Calculated properties

We ran r²SCAN-D4//ωB97X-D3(BJ) on the protolytic elimination of HCl from RhCl(CO)$_2$ + CH$_3$CH$_2$OH to form Rh(CH$_3$CH$_2$O)(CO)$_2$ in the gas phase (remark: the same calculation in ωB97M-V missed its lab check on transition metals' reaction enthalpies) and found that its reaction enthalpy at 298 K is 40.1 kJ/mol.
When grain-boundary diffusion of Co along the (11$\bar{2}$2)[1$\bar{1}$00] symmetric tilt boundary of hcp Ru is calculated with RPBE (remark: the same calculation in r2SCAN missed its lab check), the activation energy including any defect formation (along [1-100]) is 3.95 eV, the activation energy including any defect formation (along [11-2-3]) is 3.32 eV, the activation energy in the easiest direction minus the bulk's is -1.26 eV and the activation energy in the easiest direction minus the bulk's, plus the segregation energy is -1.36 eV.
When HfO$_2$ (polar orthorhombic, No. 29) doped with Y and V on 6.25% and 6.25% of the cation sites respectively (zero stress, single Hf$_{28}$Y$_2$V$_2$O$_{64}$ SQS, lowest-energy unconstrained switching path found, 32 f.u. reversed) is calculated with r²SCAN+rVV10 (remark: the saddle is unconfirmed), the volume per cation site (at the transition state) is 33.63 Å³ and the calculated band gap (at the transition state) is 2.4 eV.
We ran LAK on r²SCAN geometries on a Zn atom (bonded to 5 O; 2.48 Å from the defect) at interstitial H (charge +1; as a hydroxyl; nearest metals Zn at 2.5 Å, In at 2.7 Å, Zn at 2.7 Å, In at 2.8 Å and Ga at 3.1 Å) in a-InGaZnO (In:Ga:Zn = 2:3:1) (remark: such values missed their lab check; a learned potential made the glass; includes a lasting rearrangement of the glass) and found that its quadrupole coupling C_Q of ⁶⁷Zn is 12.3 MHz.
When perovskite BaZrO3 with 2 Hf for Zr in 8 formula units (one quasi-random cell, stress-free, space group Cmcm, pseudocubic axes a ≤ b ≤ c) is calculated with DFT (LDA) (remark: not checked against measurements; its symmetry isn't settled), the lattice constant a is 4.134 Å, the lattice constant b is 4.145 Å, the lattice constant c is 4.145 Å, the volume per formula unit is 71.01 Å³, the mean bond angle at the anions that join octahedra is 171.1 degrees and the largest deviation of a cell angle from 90° is 0.2 degrees.
We ran ωB97X-D3(BJ) on the gas-phase abstraction Ru(C2H5)Cp(CO)2 + F → Ru(CH3CH)Cp(CO)2 + HF and found that its reaction entropy at 298 K and 1 bar is 29.0 J/(mol K) and its zero-point contribution to the reaction enthalpy is -13.4 kJ/mol.
We ran G0W0@ωB97X-D3(BJ)//ωB97X-D3(BJ) on gaseous V(NMe2)3 (name: tris(dimethylamido)vanadium) (remark: not checked against measurements) and found that its binding energy of occupied level 19 (counted from the highest, with levels of like energy grouped) is 15.8 eV, its binding energy of occupied level 20 (counted from the highest, with levels of like energy grouped) is 19.6 eV, its binding energy of occupied level 21 (counted from the highest, with levels of like energy grouped) is 22.5 eV and its binding energy of occupied level 22 (counted from the highest, with levels of like energy grouped) is 26.8 eV.
When a Ga atom (bonded to 5 O at 1.86 to 2.08 Å) in amorphous In-Ga oxide (In:Ga = 1:1) (defect-free, quenched sample 8) is calculated with HSE06 on r²SCAN geometries (remark: such values missed their lab check; a learned potential made the glass), the quadrupole coupling C_Q of ⁷¹Ga is -20.5 MHz.
When the homogeneous gas reaction in which TaH$_2$I$_3$ and AlH$_3$ swap ligands to yield TaH$_3$I$_2$ and AlH$_2$I is calculated with ωB97M-V//ωB97X-D3(BJ) (remark: not checked against measurements), the reaction enthalpy at 298 K is -6.9 kJ/mol, the Gibbs energy of reaction at 100 °C and 1 bar is -20.7 kJ/mol, the Gibbs energy of reaction at 200 °C and 1 bar is -25.0 kJ/mol, the Gibbs energy of reaction at 300 °C and 1 bar is -29.5 kJ/mol and the Gibbs energy of reaction at 400 °C and 1 bar is -34.0 kJ/mol.
When the reaction N2H4* + I* → NH2NH* + HI* on Mo(321) precovered with 5.4 I per nm² (1.11 nm² cell) is calculated with r²SCAN+rVV10//rev-vdW-DF2 (remark: the same calculation in rev-vdW-DF2 missed its lab check on clean surfaces' barriers; the layer rearranges into a higher form than its reference, and a lower one may exist), the activation barrier from the separately adsorbed reactants is 1.48 eV and the reverse activation barrier from the separately adsorbed products is 0.32 eV.
We ran HSE06 on r²SCAN geometries on a Ga atom (bonded to 4 O at 1.83 to 1.85 Å) in amorphous oxide of In and Ga in the atomic ratio 1:5 (melt-quench model no. 6, without defects) (remark: such values missed their lab check; a learned potential made the glass) and found that its quadrupole coupling C_Q of ⁷¹Ga is 5.6 MHz.
We ran PBEsol on HSE06 geometries on C on Al's site next to Si on Al's site in alpha-Al2O3 in R-3c (charge -1, spin 1/2, about C1 symmetry, nucleus: O with 1 C at 1.43 Å and 3 Al at 1.92 to 2.07 Å, 1.43 Å from the atom with the most spin) and found that its isotropic ¹⁷O hyperfine coupling a is -13.4 MHz, its axial ¹⁷O hyperfine coupling b (A∥ = a + 2b) is -10.8 MHz, its quadrupole coupling eQVzz/h of ¹⁷O is -7.44 MHz and its net spin on the atom (in its Voronoi cell) is 0.059 electrons.
We ran r²SCAN on PBEsol geometries on C in an interstitial site at the mixed dislocation with b = (1/2)⟨111⟩ and a 71° angle between line and Burgers vector in W (wolfram) in Im$\bar{3}$m, cubic (1/2⟨111⟩(110) slip system, dislocation line along ⟨111⟩, one defect every 8.2 Å along the dislocation) (remark: this method missed its lab check) and found that its binding energy to the dislocation (positive if they attract) is 1.90 eV.
When a Ga dangling-bond centre with two As and one O neighbours near the interface of Al$_2$O$_3$ and cation-terminated In$_{0.5}$Ga$_{0.5}$As(001) (0.5 Å into the In0.5Ga0.5As from interface 2, the lower cation-terminated (001) face of In0.5Ga0.5As against Al2O3, total charge 0, reaction: Ga-Cl + H2O → Ga-OH + HCl) is calculated with r²SCAN + transition-state theory with a kT/h prefactor (remark: one path at one site in one model; not checked against measurements), the log10 of the zero-point-corrected forward rate per second (at 125 °C) is -6.3 and the log10 of the zero-point-corrected forward rate per second (at 400 °C) is 1.8.
We ran G0W0@ωB97X-D3(BJ)//ωB97X-D3(BJ) on gaseous Ni(dmamp) (name: (1-dimethylamino-2-methyl-2-propoxo)nickel) (remark: not checked against measurements) and found that its binding energy of occupied level 1 (counted from the highest, with levels of like energy grouped) is 6.6 eV, its binding energy of occupied level 2 (counted from the highest, with levels of like energy grouped) is 6.8 eV, its binding energy of occupied level 3 (counted from the highest, with levels of like energy grouped) is 7.2 eV, its binding energy of occupied level 4 (counted from the highest, with levels of like energy grouped) is 7.3 eV, its binding energy of occupied level 5 (counted from the highest, with levels of like energy grouped) is 7.5 eV and its binding energy of occupied level 6 (counted from the highest, with levels of like energy grouped) is 7.7 eV.
We ran DFT-HSE06 on Al on Zr's site next to La on Zr's site in monoclinic ZrO2 in P21/c (charge -1, spin 1/2, about C1 symmetry, nucleus: Zr with 7 O at 2.02 to 2.34 Å, 3.62 Å from the atom with the most spin) (remark: this charge is never the stable one) and found that its quadrupole coupling eQVzz/h of ⁹¹Zr is -28.7 MHz, its field-gradient asymmetry η is 0.08, its net spin on the atom (in its Voronoi cell) is -0.002 electrons, its net s spin on the atom (in its PAW sphere) is -0.001 electrons and its net d spin on the atom (in its PAW sphere) is -0.002 electrons.
When the reaction O-AlMe(OiPr)* + H2 → O-AlH(OiPr)* + CH4 (co-reactant's ligand exchange; following O-H* + AlMe2(OiPr) → O-AlMe(OiPr)* + CH4; the grafted Al is bonded to one O and one OH of the surface) on α-cristobalite SiO$_2$(101) surface with 4.9 single silanol groups/nm² (calculated in a cell of 1.63 square nanometers) is calculated with RPBE//r²SCAN+rVV10 (remark: r2SCAN+rVV10 missed its lab check on barriers), the activation barrier (from the adsorbed state) is 2.01 eV, the transition-state energy (relative to the separated reactants) is 2.06 eV, the reverse barrier (from the adsorbed products) is 2.26 eV and the overall barrier (largest rise from any state to a later one, desorption included) is 2.06 eV.
We ran B3LYP-D4/C-PCM with no outer waters on [Hg(C$_2$H$_7$NO)(OH)]+ in aqueous media (distorted T-shaped, singlet, ligand bound by 1 alcohol OH and 1 amine N, protonated at coordinated alcohol O; ligand, in any protonation state: ethanolamine) and found that its bond length from Hg to the ligand's amine N is 2.103 Å, its bond length from Hg to the ligand's alcohol OH is 2.727 Å and its bond length from Hg to hydroxide is 1.998 Å.
We ran DFT-PBEsol on perovskite BaTiO3 with 1 Zn for Ti and 1 O vacancy in 8 formula units (lowest arrangement found, stress-free, space group Cm, pseudocubic axes a ≤ b ≤ c) (remark: the same calculation in PBEsol on the r2SCAN+rVV10 structure missed its lab check) and found that its optical permittivity along a is 5.89, its optical permittivity along b is 5.89 and its optical permittivity along c is 5.56.
We ran HSE06 on r²SCAN geometries on a Zn atom (bonded to 4 O at 1.89 to 2.08 Å) in amorphous oxide of In and Zn in the atomic ratio 1:1 (melt-quench model no. 5, without defects) (remark: such values missed their lab check; a learned potential made the glass) and found that its quadrupole coupling C_Q of ⁶⁷Zn is -28.6 MHz.
When an In atom (bonded to 5 O; 3.25 Å from the defect) at an O vacancy holding one H (charge -1; as H on metal; the missing O was bonded to 1 Ga and 3 Zn; nearest metals Zn at 1.6 Å, Zn at 1.8 Å, Ga at 1.9 Å, Zn at 2.0 Å and In at 3.4 Å) in amorphous InGaZnO4 is calculated with DFT-r2SCAN (remark: not checked against measurements; a learned potential made the glass; metals trap two of the electrons, and in HSE06 such forms are almost never as stable as charge +1; without the cell's charged background, about 0.2 eV higher per unit of positive charge; with the core hole its sign may differ), the initial-state In 1s binding-energy shift (relative to its element's mean in the defect-free film) is 0.31 eV and the initial-state In 1s binding-energy shift (relative to the same atom without the defect) is 0.04 eV.
When the surface reaction MoO$_2$(ad) → MoO(ad) + O(ad) on the Si termination of tetragonal MoSi$_2$(112) in the presence of preadsorbed Si (16.9 atoms per nm²) (1.24 nm² of surface per periodic cell) is calculated with r²SCAN+rVV10//rev-vdW-DF2 (remark: the same calculation in rev-vdW-DF2 missed its lab check on clean surfaces' barriers; the layer has a lower arrangement that the search missed; the barrier may be far too high, as the path may not begin at the reactant's lowest pose; the saddle has no imaginary mode on a rigid slab; the surface itself rearranges; counts from the reactant's rearranged layer; the clean surface was searched harder than the layer), the energy of the transition state less that on the clean surface, both relative to the gas is -1.15 eV.
When the band of the antisymmetric Ge-Si stretch of Si bonded to two Cl and two Ge (mixed with the skeletal bend at Si bonded to two Cl and two Ge; one mode per cell) at the reacting site after the step SiCl2(g) → SiCl2* (at neighbouring atoms of two dimers in one row (bare Ge and bare Ge)) on bare Si(001) slab with the (2×1) reconstruction (cell covering 2.4 square nanometres) is calculated with DFT-PBEsol (remark: the product may have lower forms), the harmonic wavenumber is 317 cm-1.
We ran a mean-field microkinetic model on rev-vdW-DF2 (worse than guessing on published processes) on thermal ALD of Al3Ta on Al-terminated Al3Ta(110) from Ta((CH3)3CN)(N(CH3)2)3, then AlI3, then H2 (doses: 10 Pa for 2 s then 100 Pa for 10 s then 100 Pa for 10 s, with 5 s purges) (remark: this model missed its lab check; growth from the precursor alone may be false; the model has no sink for the precursor's carbon, so any that stays limits growth; some by-products' volatility is assumed; saturation is unsure, as dense layers rebuild the surface; no growth of Al3Ta, with solid TaC favoured; that may be false, as this functional puts deposition too far uphill) and found that its net Al growth per cycle (200 °C) is -0.0069 atoms/nm² and its net Ta growth per cycle (200 °C) is 0.00 atoms/nm².
We ran RPBE on O diffusion along the coincidence interface of Cu(001) with TiN(001) (lattices matched 13:9 by surface cells, in-plane rotation 33.7°, TiN lattice strained to fit by 1.5% and 1.5%) (remark: the same calculation in r2SCAN missed its lab check; an idealized interface) and found that its segregation energy from its most stable site in bulk Cu (negative if bound) is -1.94 eV.
When an O atom (bonded to 4 In; 2.75 Å from the defect) at an O vacancy holding one H (charge +1; as H on metal; the missing O was bonded to 4 In; nearest metals In at 2.0 Å, In at 2.0 Å, In at 2.3 Å, In at 3.6 Å and In at 3.6 Å) in amorphous In-Ga-Zn oxide (In:Ga:Zn = 5:1:3) is calculated with LAK on r²SCAN geometries (remark: such values missed their lab check; a learned potential made the glass), the quadrupole coupling C_Q of ¹⁷O is 2.01 MHz.
We ran r²SCAN on r²SCAN+rVV10 geometries on intact adsorbed CO on bare monoclinic HfO2(001) (coverage 0.95 per nm²) (remark: the surface is metastable, as it has a lower form; a bond of the surface opens) and found that its shift of the vacuum level by the adsorbate (relative to the adsorbate-free surface) is 0.25 eV.
When Ir$_{72}$Ta$_{18}$N$_{10}$ as a non-crystalline solid (generated by melt quenching) is calculated with DFT-PBEsol (remark: a learned potential made the glass), the shortest distance from N to the nearest N is 2.51 Å, the shortest distance from N to the nearest Ta is 1.97 Å, the shortest distance from N to the nearest Ir is 1.96 Å, the shortest distance from Ta to the nearest Ta is 3.03 Å, the shortest distance from Ta to the nearest Ir is 2.48 Å and the shortest distance from Ir to the nearest Ir is 2.46 Å.
When an O atom (bonded to 1 Ga and 3 Zn; 3.82 Å from the defect) at an O vacancy (charge +2; the missing O was bonded to 1 Ga and 3 Zn; nearest metals Zn at 2.1 Å, Zn at 2.3 Å, Zn at 2.5 Å, Ga at 3.1 Å and Zn at 3.3 Å) in amorphous oxide of Ga and Zn in the atomic ratio 1:2 is calculated with DFT-r2SCAN (remark: not checked against measurements; a learned potential made the glass; includes a lasting rearrangement of the glass; without the cell's charged background, about 0.2 eV higher per unit of positive charge; with the core hole its sign may differ), the initial-state O 1s binding-energy shift (relative to its element's mean in the defect-free film) is 0.20 eV and the initial-state O 1s binding-energy shift (relative to the same atom without the defect) is 0.57 eV.
When one Si atom on free-standing graphene with a single C vacancy whose 3 rim atoms are replaced by N is calculated with transition-state theory on r²SCAN+rVV10 (remark: not checked against measurements; only between two bound sites, not for getting free; leaving the opening costs more; rough, by a factor of ten or more; no tunnelling), the log10 of the rate of crossing the barrier through the sheet in s⁻¹ (from where it lands, 25 °C) is -41.6, the log10 of the prefactor for crossing the barrier through the sheet in s⁻¹ (from where it lands, 25 °C) is 12.2, the log10 of the rate of crossing the barrier through the sheet in s⁻¹ (from where it lands, 400 °C) is -11.4 and the log10 of the prefactor for crossing the barrier through the sheet in s⁻¹ (from where it lands, 400 °C) is 12.4.
When the ligand-exchange equilibrium [Ce(H$_2$O)$_8$]³⁺ + C$_2$H$_4$NO$_2$⁻ ⇄ [Ce(C$_2$H$_4$NO$_2$)(H$_2$O)$_6$]²⁺ + 2 H$_2$O in aqueous medium (ligand, in any protonation state: acetohydroxamate) is calculated with r²SCAN-D4/SMD//B3LYP-D4 with no outer waters (remark: the same calculation in ωB97M-V/SMD missed its lab check; the method's mean absolute error on like measurements is 10.1 log units; Ce's f orbital was held fixed, which can move it by several kJ/mol), the log10 of the binding constant at 25 °C is 16.3.
When an O atom (bonded to 2 Ga and 1 Zn; 3.64 Å from the defect) at an O vacancy holding one H (charge +1; as H on metal; the missing O was bonded to 2 Ga and 1 Zn; nearest metals Ga at 1.7 Å, Zn at 2.0 Å, Ga at 2.5 Å, Zn at 2.9 Å and Ga at 3.1 Å) in amorphous Ga-Zn oxide (Ga:Zn = 2:1) is calculated with DFT-r2SCAN (remark: not checked against measurements; a learned potential made the glass; includes a lasting rearrangement of the glass; without the cell's charged background, about 0.2 eV higher per unit of positive charge; with the core hole its sign may differ), the initial-state O 1s binding-energy shift (relative to its element's mean in the defect-free film) is 0.22 eV and the initial-state O 1s binding-energy shift (relative to the same atom without the defect) is -0.29 eV.